FePd5, (010) film, about 11 Å thick by WC => net moment 0.79 μB/atom